Simulation summary

1. TiSi (space group Cmmm), (010) surface, 4.1 Å film: WC DOS near E_F (about ±0.2 eV) 0.547 states/eV per atom
2. MnP-type NiSi, (001) surface plane, 8.3 Å thick film: PBE DOS near E_F (about ±0.2 eV) 0.438 states/eV per atom
3. TaSeTe (space group R3m), sheet, 4 layers: PBEsol DOS near E_F (about ±0.2 eV) 0.855 states/eV per atom
4. PdPb2 (space group No. 140), (101) surface plane, 9.1 Å thick film: PBE (remark: doubtful) DOS near E_F (about ±0.2 eV) 0.559 states/eV per atom